| compound | symmetry | system | method | remark | formation energy [eV] |
|---|---|---|---|---|---|
| AlInScN3 | P3m1 | neutral antisite scandium on the aluminum sublattice (Sc_Al) (site 2 of 2), 36-site supercell, all Δμ = 0 relative to the elemental phases | DFT (LDA) | doubtful: it includes the strain energy of another functional's geometry | -1.23 |
| Au8Ca3Si3 | P-1 | neutral silicon vacancy defect (Vac_Si) (5-fold site), 28-site supercell, all Δμ = 0 relative to the elemental phases | DFT-PBEsol | - | 1.05 |
| PuTe2 | P4/nmm | neutral plutonium vacancy defect (Vac_Pu), 24-atom simulation cell, Te-rich chemical potentials | DFT-PBEsol | - | 0.26 |
| Sn5Ge5Si2 | Cm | neutral silicon vacancy defect (Vac_Si) (site 2 of 2), 36-site supercell, all Δμ = 0 relative to the elemental phases | SevenNet-l3i5 (machine-learned potential) | doubtful: a label or description may not fit the structure that was computed | 0.47 |
| Cd2Rb2OSe2 | C2/m | neutral rubidium vacancy defect (Vac_Rb), 28-site supercell, all Δμ = 0 relative to the elemental phases | r2SCAN+rVV10 | doubtful: it includes the strain energy of another functional's geometry | 3.87 |
| VTi2Si3 | Amm2 | neutral antisite silicon on the titanium sublattice (Si_Ti) (site 1 of 2), 36-site supercell, all Δμ = 0 relative to the elemental phases | BEEF-vdW | doubtful: it includes the strain energy of another functional's geometry | 0.80 |
| Cr2MnSe4 | P-1 | neutral hydrogen interstitial (H_i), 28-site supercell, all Δμ = 0 relative to the elemental phases | PET-OMat-S (machine-learned potential) | doubtful | 1.28 |
| GaPd2Mn | P4/mmm | neutral gallium vacancy defect (Vac_Ga), 32-site supercell, all Δμ = 0 relative to the elemental phases | DFT (r2SCAN) | doubtful: it includes the strain energy of another functional's geometry | 1.26 |